Sc₂AlN₃ (#71) was studied in MACE-MPA-0 (machine-learned potential) (remark: without LO-TO splitting), where its highest-frequency Γ mode without LO–TO splitting equals 602 cm⁻¹.